Relaxed structures from a DFT study of Mg on Si's site at the Si core of the basal 30° Shockley partial in SiC (P63mc)

They can include metastable forms and reference structures, such as a clean host or a free molecule. Learned potentials proposed many of the starting structures, and made any amorphous part.

The defect in the perfect supercell (C448MgSi447, charge +2, net moment 2.3 μB), relaxed in r2SCAN:
896
Lattice="18.6574 -20.1532 -1.5388 18.6574 20.1532 1.5388 0 0 12.3107" pbc="T T T"
Si 17.762 -17.626 0
C 17.766 -15.735 -0.001
Si 15.987 -15.113 -0.001
Si 21.323 -15.112 -0.001
C 15.99 -13.226 0
C 21.322 -13.226 0
Si 14.212 -12.595 -0.001
Si 19.544 -12.594 -0.001
Si 24.876 -12.595 -0.001
C 14.214 -10.702 0
C 19.544 -10.701 0
C 24.875 -10.702 0
Si 10.661 -10.079 0
Si 15.991 -10.077 0
Si 21.322 -10.077 0
Si 26.652 -10.078 0
C 10.662 -8.191 -0.001
C 15.991 -8.19 -0.001
C 21.321 -8.19 0
C 26.651 -8.19 0
Si 7.111 -7.563 -0.001
Si 12.439 -7.559 0
Si 17.768 -7.558 0
Si 23.098 -7.558 0
Si 28.427 -7.559 0
C 7.114 -5.667 -0.002
C 12.439 -5.665 -0.001
C 17.768 -5.664 -0.001
C 23.097 -5.664 0
C 28.426 -5.665 0
Si 5.339 -5.046 -0.005
Si 10.664 -5.041 -0.002
Si 15.992 -5.04 -0.001
Si 21.32 -5.04 -0.001
Si 26.648 -5.04 0
Si 31.976 -5.041 0
C 5.361 -3.156 -0.011
C 10.665 -3.152 -0.001
C 15.992 -3.152 0
C 21.321 -3.152 0
C 26.649 -3.152 0
C 31.975 -3.152 0
Si 3.584 -2.514 -0.022
Si 8.891 -2.52 -0.002
Si 14.216 -2.52 -0.001
Si 19.544 -2.52 -0.001
Si 24.872 -2.52 0
Si 30.197 -2.52 0
C 3.561 -0.623 -0.004
C 8.887 -0.626 -0.001
C 14.216 -0.626 -0.001
C 19.544 -0.626 0
C 24.873 -0.626 0
C 30.202 -0.626 0
C 35.529 -0.623 -0.003
Si 10.665 -0.001 -0.001
Si 15.993 -0.002 0
Si 21.321 -0.002 0
Si 26.649 -0.002 0.001
Si 31.976 0.001 0
C 18.546 16.925 1.354
C 18.65 -18.242 1.547
Si 20.435 -17.626 1.542
C 15.1 -15.739 1.539
C 20.433 -15.735 1.539
Si 18.654 -15.112 1.539
C 13.324 -13.228 1.539
C 18.656 -13.226 1.539
C 23.987 -13.226 1.539
Si 16.878 -12.594 1.538
Si 22.21 -12.595 1.538
C 11.549 -10.703 1.539
C 16.879 -10.701 1.539
C 22.21 -10.702 1.539
Si 13.326 -10.078 1.539
Si 18.656 -10.077 1.539
Si 23.987 -10.078 1.539
C 7.997 -8.192 1.538
C 13.326 -8.19 1.538
C 18.656 -8.19 1.538
C 23.986 -8.19 1.539
C 29.315 -8.19 1.539
Si 9.775 -7.56 1.539
Si 15.103 -7.558 1.539
Si 20.433 -7.558 1.539
Si 25.762 -7.559 1.539
C 9.775 -5.665 1.538
C 15.104 -5.664 1.538
C 20.433 -5.664 1.538
C 25.762 -5.665 1.539
C 31.091 -5.665 1.539
Si 8.001 -5.042 1.538
Si 13.328 -5.04 1.538
Si 18.656 -5.04 1.538
Si 23.984 -5.04 1.538
Si 29.312 -5.041 1.539
C 8.004 -3.153 1.538
C 13.328 -3.152 1.538
C 18.657 -3.152 1.538
C 23.985 -3.152 1.539
C 29.312 -3.152 1.539
Si 6.232 -2.519 1.538
Si 11.553 -2.52 1.538
Si 16.88 -2.52 1.538
Si 22.208 -2.52 1.538
Si 27.535 -2.52 1.539
Si 32.857 -2.518 1.539
C 6.223 -0.625 1.538
C 11.551 -0.626 1.538
C 16.88 -0.626 1.538
C 22.209 -0.626 1.539
C 27.537 -0.626 1.539
C 32.867 -0.625 1.539
C 0.888 -0.403 1.539
Si 2.696 0.019 1.538
Si 8.002 0 1.538
Si 13.329 -0.002 1.539
Si 18.657 -0.002 1.539
Si 23.985 -0.002 1.539
Si 29.312 -0.001 1.539
Si 34.64 0.004 1.539
C 2.675 1.911 1.538
C 7.998 1.887 1.538
C 13.327 1.886 1.538
C 18.656 1.886 1.538
C 23.985 1.886 1.539
C 29.315 1.887 1.539
C 34.646 1.889 1.539
Si 4.457 2.529 1.538
Si 9.776 2.519 1.538
Si 15.104 2.517 1.539
Si 20.433 2.517 1.539
Si 25.762 2.518 1.539
Si 31.09 2.52 1.539
C 4.445 4.42 1.538
C 9.773 4.413 1.538
C 15.103 4.412 1.538
C 20.433 4.411 1.538
C 25.763 4.412 1.539
C 31.093 4.413 1.539
Si 7.997 5.038 1.538
Si 13.326 5.035 1.538
Si 18.656 5.034 1.538
Si 23.986 5.035 1.538
Si 29.315 5.037 1.538
C 7.995 6.926 1.538
C 13.325 6.924 1.539
C 18.656 6.923 1.538
C 23.987 6.924 1.538
C 29.317 6.925 1.539
Si 11.548 7.555 1.538
Si 16.878 7.552 1.538
Si 22.21 7.553 1.538
Si 27.54 7.555 1.538
C 11.547 9.45 1.539
C 16.878 9.448 1.539
C 22.211 9.448 1.538
C 27.541 9.45 1.538
Si 13.323 10.072 1.539
Si 18.656 10.067 1.539
Si 23.989 10.068 1.537
C 13.323 11.962 1.539
C 18.655 11.958 1.538
C 23.99 11.958 1.535
Si 15.098 12.59 1.539
Si 20.434 12.583 1.536
C 15.099 14.487 1.539
C 20.434 14.483 1.537
Si 18.648 15.077 1.528
Si 16.843 17.639 1.527
Si 18.64 -20.134 1.564
Si 17.759 -17.623 3.089
C 17.765 -15.733 3.08
Si 15.986 -15.112 3.078
Si 21.323 -15.112 3.078
C 15.989 -13.226 3.078
C 21.321 -13.226 3.077
Si 14.212 -12.595 3.077
Si 19.544 -12.594 3.077
Si 24.876 -12.595 3.077
C 14.214 -10.702 3.077
C 19.544 -10.701 3.077
C 24.875 -10.702 3.078
Si 10.661 -10.079 3.078
Si 15.991 -10.077 3.078
Si 21.322 -10.077 3.078
Si 26.652 -10.078 3.078
C 10.662 -8.191 3.077
C 15.991 -8.19 3.077
C 21.321 -8.19 3.077
C 26.651 -8.19 3.078
Si 7.111 -7.563 3.078
Si 12.439 -7.559 3.078
Si 17.768 -7.558 3.078
Si 23.098 -7.558 3.078
Si 28.427 -7.559 3.078
C 7.114 -5.667 3.078
C 12.439 -5.665 3.077
C 17.768 -5.664 3.077
C 23.097 -5.664 3.077
C 28.426 -5.665 3.078
Si 5.339 -5.046 3.08
Si 10.664 -5.041 3.077
Si 15.992 -5.04 3.076
Si 21.32 -5.04 3.077
Si 26.648 -5.04 3.077
Si 31.976 -5.041 3.078
C 5.361 -3.156 3.087
C 10.665 -3.152 3.077
C 15.992 -3.152 3.077
C 21.321 -3.152 3.077
C 26.649 -3.152 3.078
C 31.975 -3.152 3.078
Si 3.584 -2.514 3.098
Si 8.891 -2.52 3.078
Si 14.216 -2.52 3.077
Si 19.544 -2.52 3.077
Si 24.872 -2.52 3.077
Si 30.197 -2.52 3.077
C 3.561 -0.623 3.08
C 8.887 -0.626 3.077
C 14.216 -0.626 3.077
C 19.544 -0.626 3.077
C 24.873 -0.626 3.078
C 30.202 -0.626 3.078
C 35.529 -0.623 3.081
Si 5.342 0.003 3.079
Si 10.665 -0.001 3.078
Si 15.993 -0.002 3.078
Si 21.321 -0.002 3.078
Si 26.649 -0.002 3.078
Si 31.976 0.001 3.079
C 5.335 1.889 3.078
C 10.662 1.887 3.077
C 15.992 1.886 3.077
C 21.321 1.886 3.077
C 26.65 1.886 3.078
C 31.98 1.888 3.078
Si 7.113 2.521 3.078
Si 12.44 2.518 3.078
Si 17.768 2.517 3.078
Si 23.098 2.517 3.078
Si 28.426 2.519 3.078
Si 33.755 2.522 3.079
C 7.108 4.414 3.077
C 12.438 4.412 3.077
C 17.768 4.411 3.077
C 23.098 4.412 3.077
C 28.428 4.412 3.078
Si 5.333 5.041 3.078
Si 10.661 5.037 3.077
Si 15.991 5.035 3.077
Si 21.321 5.034 3.077
Si 26.651 5.036 3.077
Si 31.98 5.038 3.077
C 10.66 6.925 3.077
C 15.99 6.923 3.077
C 21.322 6.923 3.077
C 26.652 6.924 3.078
Si 8.883 7.557 3.077
Si 14.213 7.554 3.077
Si 19.544 7.552 3.077
Si 24.875 7.554 3.077
Si 30.205 7.557 3.077
C 14.213 9.449 3.078
C 19.545 9.447 3.078
C 24.876 9.449 3.077
C 8.882 9.451 3.078
Si 10.659 10.074 3.078
Si 15.989 10.069 3.078
Si 21.323 10.068 3.078
Si 26.654 10.072 3.078
C 15.988 11.96 3.078
C 21.323 11.959 3.077
Si 12.434 12.593 3.078
Si 17.764 12.583 3.078
Si 23.107 12.576 3.077
C 17.763 14.482 3.077
C 23.122 14.468 3.077
Si 15.984 15.11 3.077
Si 21.336 15.078 3.077
C 21.541 16.925 3.077
C 15.981 17.002 3.078
Mg 19.548 17.629 3.078
Si 18.652 -20.149 4.622
C 18.654 -18.263 4.618
Si 20.433 -17.631 4.617
C 15.1 -15.739 4.617
C 20.432 -15.739 4.616
Si 18.656 -15.111 4.618
C 13.324 -13.227 4.616
C 18.656 -13.225 4.617
C 23.987 -13.227 4.616
Si 16.878 -12.594 4.616
Si 22.21 -12.595 4.616
C 11.549 -10.702 4.616
C 16.879 -10.701 4.616
C 22.21 -10.702 4.616
Si 13.326 -10.078 4.617
Si 18.656 -10.077 4.617
Si 23.987 -10.078 4.617
C 7.997 -8.191 4.617
C 13.326 -8.19 4.616
C 18.656 -8.19 4.616
C 23.986 -8.19 4.616
C 29.315 -8.191 4.616
Si 9.775 -7.56 4.617
Si 15.104 -7.558 4.616
Si 20.433 -7.558 4.617
Si 25.762 -7.559 4.617
C 9.776 -5.665 4.616
C 15.104 -5.664 4.616
C 20.433 -5.664 4.616
C 25.762 -5.665 4.616
C 31.091 -5.665 4.616
Si 8.001 -5.042 4.618
Si 13.328 -5.04 4.615
Si 18.656 -5.04 4.615
Si 23.984 -5.04 4.616
Si 29.312 -5.041 4.616
C 8.006 -3.153 4.618
C 13.329 -3.152 4.616
C 18.657 -3.152 4.616
C 23.985 -3.152 4.616
C 29.312 -3.152 4.617
Si 6.236 -2.517 4.627
Si 11.553 -2.52 4.616
Si 16.88 -2.52 4.615
Si 22.208 -2.52 4.616
Si 27.535 -2.52 4.616
Si 32.849 -2.517 4.62
C 0.887 -0.622 4.622
C 6.224 -0.624 4.619
C 11.551 -0.626 4.616
C 16.88 -0.626 4.616
C 22.209 -0.626 4.616
C 27.537 -0.626 4.617
C 32.864 -0.625 4.618
Si 2.668 0.005 4.62
Si 8.002 0.001 4.617
Si 13.329 -0.002 4.616
Si 18.657 -0.002 4.617
Si 23.985 -0.002 4.617
Si 29.312 -0.001 4.617
Si 34.638 0.003 4.622
C 2.665 1.889 4.616
C 7.998 1.888 4.617
C 13.327 1.886 4.616
C 18.656 1.886 4.616
C 23.985 1.886 4.616
C 29.315 1.887 4.617
C 34.644 1.889 4.619
Si 4.445 2.522 4.617
Si 9.776 2.519 4.617
Si 15.104 2.517 4.617
Si 20.433 2.517 4.617
Si 25.762 2.518 4.617
Si 31.09 2.52 4.617
C 4.441 4.414 4.616
C 9.773 4.413 4.616
C 15.103 4.412 4.616
C 20.433 4.411 4.616
C 25.763 4.412 4.616
C 31.093 4.413 4.616
Si 7.997 5.038 4.616
Si 13.326 5.035 4.615
Si 18.656 5.034 4.616
Si 23.986 5.035 4.616
Si 29.315 5.037 4.616
C 7.995 6.925 4.616
C 13.325 6.924 4.616
C 18.656 6.923 4.616
C 23.987 6.924 4.616
C 29.317 6.925 4.616
Si 11.548 7.555 4.616
Si 16.878 7.552 4.616
Si 22.21 7.553 4.616
Si 27.54 7.555 4.616
C 11.547 9.45 4.617
C 16.878 9.448 4.616
C 22.211 9.448 4.617
C 27.541 9.45 4.616
Si 13.323 10.072 4.617
Si 18.656 10.067 4.617
Si 23.989 10.068 4.618
C 13.323 11.962 4.616
C 18.655 11.958 4.617
C 23.99 11.958 4.619
Si 15.098 12.59 4.617
Si 20.434 12.583 4.618
C 15.099 14.487 4.617
C 20.434 14.483 4.617
Si 18.648 15.077 4.626
Si 16.843 17.639 4.628
C 18.546 16.925 4.8
Si 17.764 -17.63 6.155
C 17.766 -15.738 6.155
Si 15.988 -15.113 6.155
Si 21.322 -15.114 6.154
C 15.99 -13.227 6.155
C 21.321 -13.227 6.155
Si 14.212 -12.595 6.155
Si 19.545 -12.594 6.155
Si 24.876 -12.596 6.154
C 14.214 -10.702 6.155
C 19.545 -10.701 6.155
C 24.875 -10.702 6.155
Si 10.661 -10.079 6.156
Si 15.991 -10.077 6.155
Si 21.322 -10.077 6.156
Si 26.651 -10.078 6.156
C 10.661 -8.19 6.155
C 15.991 -8.19 6.155
C 21.321 -8.19 6.155
C 26.65 -8.19 6.155
Si 7.109 -7.56 6.155
Si 12.439 -7.559 6.155
Si 17.768 -7.558 6.155
Si 23.098 -7.558 6.156
Si 28.426 -7.56 6.156
C 7.109 -5.665 6.155
C 12.44 -5.665 6.155
C 17.768 -5.664 6.155
C 23.097 -5.664 6.155
C 28.426 -5.665 6.155
Si 5.334 -5.041 6.155
Si 10.664 -5.041 6.155
Si 15.992 -5.04 6.154
Si 21.32 -5.04 6.154
Si 26.648 -5.04 6.155
Si 31.974 -5.042 6.156
C 5.335 -3.151 6.156
C 10.666 -3.152 6.155
C 15.993 -3.152 6.155
C 21.321 -3.152 6.155
C 26.648 -3.152 6.155
C 31.972 -3.153 6.159
Si 3.561 -2.518 6.159
Si 8.892 -2.519 6.157
Si 14.217 -2.52 6.154
Si 19.544 -2.52 6.154
Si 24.871 -2.52 6.155
Si 30.194 -2.519 6.156
C 3.556 -0.624 6.156
C 8.888 -0.626 6.156
C 14.216 -0.626 6.155
C 19.544 -0.626 6.155
C 24.873 -0.626 6.155
C 30.201 -0.626 6.156
C 35.534 -0.625 6.156
Si 5.335 0.002 6.156
Si 10.665 -0.001 6.155
Si 15.993 -0.002 6.155
Si 21.321 -0.002 6.156
Si 26.649 -0.001 6.156
Si 31.975 0.001 6.157
C 5.331 1.888 6.155
C 10.662 1.887 6.155
C 15.992 1.886 6.155
C 21.321 1.886 6.155
C 26.65 1.886 6.155
C 31.978 1.888 6.156
Si 7.11 2.52 6.155
Si 12.44 2.518 6.155
Si 17.768 2.517 6.155
Si 23.098 2.517 6.156
Si 28.426 2.519 6.156
Si 33.753 2.521 6.157
C 7.107 4.413 6.155
C 12.438 4.412 6.155
C 17.768 4.411 6.155
C 23.098 4.412 6.155
C 28.427 4.412 6.155
Si 5.331 5.039 6.155
Si 10.661 5.037 6.154
Si 15.991 5.035 6.154
Si 21.321 5.035 6.154
Si 26.65 5.036 6.155
Si 31.979 5.039 6.155
C 10.66 6.925 6.155
C 15.99 6.923 6.155
C 21.322 6.923 6.155
C 26.652 6.924 6.155
Si 8.883 7.557 6.155
Si 14.213 7.553 6.155
Si 19.545 7.552 6.155
Si 24.875 7.554 6.155
Si 30.205 7.557 6.155
C 14.212 9.448 6.155
C 19.545 9.448 6.155
C 24.876 9.448 6.156
C 8.882 9.451 6.155
Si 10.659 10.074 6.156
Si 15.988 10.067 6.156
Si 21.323 10.069 6.156
Si 26.654 10.073 6.156
C 15.986 11.957 6.156
C 21.323 11.96 6.156
Si 12.434 12.592 6.156
Si 17.763 12.575 6.16
Si 23.101 12.59 6.156
C 17.755 14.467 6.172
C 23.1 14.488 6.154
Si 15.98 15.107 6.158
Si 21.324 15.11 6.156
C 15.965 16.997 6.172
C 21.326 17.003 6.159
Si 19.551 17.64 6.184
Si 18.652 -20.149 7.689
C 18.654 -18.263 7.692
Si 20.433 -17.631 7.693
C 15.1 -15.739 7.693
C 20.432 -15.738 7.693
Si 18.656 -15.111 7.691
C 13.324 -13.227 7.694
C 18.656 -13.225 7.693
C 23.987 -13.227 7.694
Si 16.878 -12.594 7.693
Si 22.21 -12.595 7.693
C 11.549 -10.703 7.694
C 16.879 -10.701 7.694
C 22.21 -10.702 7.694
Si 13.326 -10.078 7.694
Si 18.656 -10.077 7.694
Si 23.987 -10.078 7.694
C 7.996 -8.19 7.694
C 13.326 -8.19 7.694
C 18.656 -8.19 7.694
C 23.986 -8.19 7.694
C 29.315 -8.191 7.694
Si 9.774 -7.559 7.694
Si 15.104 -7.558 7.694
Si 20.433 -7.558 7.694
Si 25.762 -7.559 7.695
C 9.774 -5.665 7.693
C 15.104 -5.664 7.694
C 20.433 -5.664 7.694
C 25.762 -5.665 7.694
C 31.089 -5.666 7.694
Si 7.999 -5.041 7.693
Si 13.328 -5.04 7.693
Si 18.656 -5.04 7.693
Si 23.984 -5.04 7.694
Si 29.311 -5.041 7.694
C 8 -3.152 7.693
C 13.329 -3.152 7.694
C 18.657 -3.152 7.694
C 23.985 -3.152 7.694
C 29.31 -3.153 7.694
Si 6.225 -2.519 7.693
Si 11.554 -2.52 7.693
Si 16.88 -2.52 7.693
Si 22.208 -2.52 7.694
Si 27.533 -2.52 7.694
Si 32.861 -2.519 7.694
C 0.889 -0.623 7.694
C 6.221 -0.625 7.694
C 11.552 -0.626 7.694
C 16.88 -0.626 7.694
C 22.209 -0.626 7.694
C 27.537 -0.626 7.694
C 32.867 -0.625 7.694
Si 2.667 0.003 7.694
Si 8 0 7.694
Si 13.329 -0.002 7.694
Si 18.657 -0.002 7.694
Si 23.985 -0.002 7.695
Si 29.311 -0.001 7.695
Si 34.642 0.001 7.694
C 2.665 1.889 7.694
C 7.997 1.887 7.693
C 13.327 1.886 7.694
C 18.656 1.886 7.694
C 23.985 1.886 7.694
C 29.314 1.887 7.694
C 34.645 1.888 7.694
Si 4.443 2.521 7.694
Si 9.775 2.519 7.694
Si 15.104 2.517 7.694
Si 20.433 2.517 7.694
Si 25.762 2.518 7.695
Si 31.089 2.52 7.694
C 4.441 4.414 7.693
C 9.773 4.413 7.694
C 15.103 4.412 7.694
C 20.433 4.411 7.694
C 25.763 4.412 7.694
C 31.092 4.413 7.694
Si 7.996 5.038 7.693
Si 13.326 5.035 7.693
Si 18.656 5.034 7.693
Si 23.986 5.035 7.694
Si 29.315 5.037 7.694
C 7.995 6.925 7.694
C 13.325 6.924 7.694
C 18.656 6.923 7.694
C 23.987 6.924 7.694
C 29.317 6.925 7.694
Si 11.548 7.555 7.694
Si 16.879 7.552 7.694
Si 22.21 7.554 7.694
Si 27.54 7.556 7.694
C 11.547 9.45 7.694
C 16.879 9.448 7.694
C 22.211 9.449 7.694
C 27.541 9.45 7.694
Si 13.323 10.072 7.695
Si 18.657 10.066 7.695
Si 23.988 10.072 7.695
C 13.322 11.961 7.694
C 18.657 11.956 7.696
C 23.988 11.962 7.694
Si 15.098 12.589 7.696
Si 20.434 12.589 7.695
C 15.095 14.485 7.696
C 20.432 14.488 7.693
Si 18.654 15.106 7.698
C 18.648 16.996 7.715
Si 16.871 17.634 7.698
Si 17.759 -17.623 9.222
C 17.765 -15.733 9.23
Si 15.986 -15.112 9.231
Si 21.323 -15.112 9.231
C 15.989 -13.226 9.233
C 21.321 -13.226 9.232
Si 14.212 -12.595 9.232
Si 19.544 -12.594 9.232
Si 24.876 -12.595 9.232
C 14.214 -10.702 9.233
C 19.544 -10.701 9.233
C 24.875 -10.702 9.233
Si 10.661 -10.079 9.233
Si 15.991 -10.077 9.233
Si 21.322 -10.077 9.233
Si 26.651 -10.078 9.233
C 10.662 -8.19 9.232
C 15.991 -8.19 9.232
C 21.321 -8.19 9.233
C 26.65 -8.19 9.233
Si 7.109 -7.56 9.232
Si 12.439 -7.559 9.233
Si 17.768 -7.558 9.233
Si 23.098 -7.558 9.233
Si 28.427 -7.56 9.234
C 7.109 -5.665 9.232
C 12.44 -5.665 9.232
C 17.768 -5.664 9.232
C 23.097 -5.664 9.233
C 28.426 -5.665 9.233
Si 5.334 -5.041 9.231
Si 10.664 -5.041 9.231
Si 15.992 -5.04 9.232
Si 21.32 -5.04 9.232
Si 26.648 -5.04 9.233
Si 31.974 -5.042 9.232
C 5.335 -3.151 9.231
C 10.666 -3.152 9.232
C 15.993 -3.152 9.233
C 21.321 -3.152 9.233
C 26.648 -3.152 9.233
C 31.972 -3.153 9.23
Si 3.561 -2.518 9.228
Si 8.892 -2.519 9.229
Si 14.217 -2.52 9.232
Si 19.544 -2.52 9.232
Si 24.871 -2.52 9.233
Si 30.194 -2.519 9.232
C 3.556 -0.624 9.232
C 8.888 -0.626 9.231
C 14.216 -0.626 9.232
C 19.544 -0.626 9.233
C 24.873 -0.626 9.233
C 30.201 -0.626 9.233
C 35.534 -0.625 9.232
Si 5.335 0.002 9.231
Si 10.665 -0.001 9.232
Si 15.993 -0.002 9.233
Si 21.321 -0.002 9.233
Si 26.649 -0.001 9.234
Si 31.975 0.001 9.232
C 5.331 1.888 9.232
C 10.662 1.887 9.232
C 15.992 1.886 9.232
C 21.321 1.886 9.233
C 26.65 1.886 9.233
C 31.978 1.888 9.232
Si 7.11 2.52 9.232
Si 12.44 2.518 9.233
Si 17.768 2.517 9.233
Si 23.098 2.517 9.233
Si 28.426 2.519 9.234
Si 33.753 2.521 9.231
C 7.107 4.413 9.232
C 12.438 4.412 9.232
C 17.768 4.411 9.232
C 23.098 4.411 9.233
C 28.427 4.412 9.233
Si 5.331 5.039 9.231
Si 10.661 5.037 9.232
Si 15.991 5.034 9.232
Si 21.321 5.034 9.232
Si 26.65 5.036 9.232
Si 31.979 5.039 9.232
C 10.66 6.925 9.233
C 15.991 6.923 9.233
C 21.322 6.923 9.233
C 26.652 6.924 9.233
Si 8.883 7.557 9.232
Si 14.213 7.554 9.232
Si 19.545 7.552 9.232
Si 24.875 7.555 9.232
Si 30.205 7.557 9.232
C 14.213 9.449 9.233
C 19.546 9.447 9.233
C 24.876 9.45 9.233
C 8.882 9.45 9.233
Si 10.659 10.074 9.233
Si 15.989 10.069 9.233
Si 21.323 10.071 9.233
Si 26.654 10.074 9.233
C 15.989 11.96 9.233
C 21.322 11.962 9.233
Si 12.433 12.592 9.233
Si 17.765 12.586 9.233
Si 23.1 12.592 9.233
C 17.763 14.483 9.233
C 23.099 14.489 9.232
Si 15.985 15.109 9.233
Si 21.324 15.111 9.232
C 15.982 16.999 9.233
C 21.325 17.002 9.232
Si 19.553 17.639 9.233
Si 18.64 -20.134 10.747
C 18.65 -18.242 10.763
Si 20.435 -17.626 10.768
C 15.1 -15.739 10.771
C 20.433 -15.735 10.771
Si 18.654 -15.112 10.77
C 13.325 -13.228 10.772
C 18.656 -13.226 10.771
C 23.987 -13.226 10.771
Si 16.878 -12.594 10.771
Si 22.21 -12.595 10.771
C 11.549 -10.703 10.771
C 16.879 -10.701 10.772
C 22.21 -10.702 10.772
Si 13.326 -10.078 10.772
Si 18.656 -10.077 10.772
Si 23.987 -10.078 10.772
C 7.997 -8.191 10.77
C 13.326 -8.19 10.771
C 18.656 -8.19 10.771
C 23.986 -8.19 10.772
C 29.315 -8.191 10.772
Si 9.775 -7.56 10.771
Si 15.104 -7.558 10.772
Si 20.433 -7.558 10.772
Si 25.762 -7.559 10.772
C 9.776 -5.665 10.77
C 15.104 -5.664 10.771
C 20.433 -5.664 10.771
C 25.762 -5.665 10.772
C 31.091 -5.665 10.772
Si 8.001 -5.042 10.768
Si 13.328 -5.04 10.771
Si 18.656 -5.04 10.771
Si 23.984 -5.04 10.771
Si 29.312 -5.041 10.772
C 8.006 -3.153 10.768
C 13.329 -3.152 10.771
C 18.657 -3.152 10.771
C 23.985 -3.152 10.772
C 29.312 -3.152 10.772
Si 6.236 -2.517 10.759
Si 11.553 -2.52 10.77
Si 16.88 -2.52 10.771
Si 22.208 -2.52 10.771
Si 27.535 -2.52 10.772
Si 32.849 -2.517 10.768
C 0.888 -0.622 10.766
C 6.224 -0.624 10.768
C 11.551 -0.626 10.771
C 16.88 -0.626 10.771
C 22.209 -0.626 10.772
C 27.537 -0.626 10.772
C 32.864 -0.625 10.771
Si 2.668 0.005 10.768
Si 8.002 0.001 10.77
Si 13.329 -0.002 10.772
Si 18.657 -0.002 10.772
Si 23.985 -0.002 10.773
Si 29.312 -0.001 10.773
Si 34.638 0.003 10.766
C 2.665 1.889 10.771
C 7.998 1.888 10.77
C 13.327 1.886 10.771
C 18.656 1.886 10.771
C 23.985 1.886 10.772
C 29.315 1.887 10.772
C 34.644 1.889 10.769
Si 4.445 2.522 10.771
Si 9.776 2.519 10.771
Si 15.104 2.517 10.772
Si 20.433 2.517 10.772
Si 25.762 2.518 10.772
Si 31.09 2.52 10.772
C 4.441 4.414 10.771
C 9.773 4.413 10.771
C 15.103 4.412 10.771
C 20.433 4.411 10.771
C 25.763 4.412 10.772
C 31.093 4.413 10.772
Si 7.997 5.038 10.77
Si 13.326 5.035 10.771
Si 18.656 5.034 10.771
Si 23.986 5.035 10.771
Si 29.315 5.037 10.771
C 7.995 6.925 10.771
C 13.325 6.924 10.771
C 18.656 6.923 10.772
C 23.987 6.924 10.771
C 29.317 6.925 10.772
Si 11.548 7.555 10.771
Si 16.879 7.552 10.771
Si 22.21 7.554 10.771
Si 27.54 7.556 10.771
C 11.547 9.45 10.772
C 16.879 9.448 10.772
C 22.211 9.449 10.771
C 27.541 9.45 10.771
Si 13.323 10.072 10.772
Si 18.657 10.066 10.771
Si 23.988 10.072 10.771
C 13.322 11.961 10.772
C 18.657 11.956 10.769
C 23.988 11.962 10.771
Si 15.098 12.589 10.771
Si 20.434 12.589 10.771
C 15.095 14.485 10.769
C 20.432 14.488 10.771
Si 18.654 15.106 10.767
C 18.648 16.996 10.751
Si 16.871 17.634 10.767
Si 5.342 0.003 12.308
C 5.335 1.889 12.309
C 10.662 1.887 12.31
C 15.992 1.886 12.31
C 21.321 1.886 12.31
C 26.65 1.886 12.311
C 31.98 1.888 12.311
Si 7.113 2.521 12.309
Si 12.44 2.518 12.31
Si 17.768 2.517 12.311
Si 23.098 2.517 12.311
Si 28.426 2.519 12.311
Si 33.755 2.522 12.31
C 7.108 4.414 12.31
C 12.438 4.412 12.31
C 17.768 4.411 12.31
C 23.098 4.412 12.31
C 28.428 4.412 12.311
Si 5.333 5.041 12.308
Si 10.661 5.037 12.31
Si 15.991 5.035 12.31
Si 21.321 5.035 12.31
Si 26.651 5.036 12.31
Si 31.98 5.038 12.31
C 10.66 6.925 12.31
C 15.99 6.923 12.31
C 21.322 6.923 12.31
C 26.652 6.924 12.31
Si 8.883 7.557 12.31
Si 14.213 7.553 12.31
Si 19.545 7.552 12.31
Si 24.875 7.554 12.309
Si 30.205 7.557 12.31
C 14.212 9.448 12.311
C 19.545 9.448 12.31
C 24.877 9.449 12.309
C 8.882 9.451 12.311
Si 10.659 10.074 12.311
Si 15.988 10.067 12.311
Si 21.323 10.07 12.31
Si 26.654 10.073 12.31
C 15.986 11.957 12.31
C 21.323 11.96 12.309
Si 12.434 12.592 12.311
Si 17.763 12.575 12.306
Si 23.101 12.59 12.309
C 17.755 14.467 12.294
C 23.1 14.488 12.31
Si 15.981 15.107 12.307
Si 21.324 15.11 12.308
C 15.965 16.997 12.294
C 21.326 17.003 12.306
Si 19.551 17.64 12.281
